Calculated properties

| Formula | Space group | Method | Result | measured |
|---|---|---|---|---|
| Zr₃N₄ | No. 166 | AM05 | calculated min. direct gap 0.959 eV | Zr3N4 (cubic (c-Zr3N4), I-43d): band gap 1.6 eV |
| RuV₂TiN₂ | No. 44 | HISS | average volume per atom 10.5 Å^3/atom | - |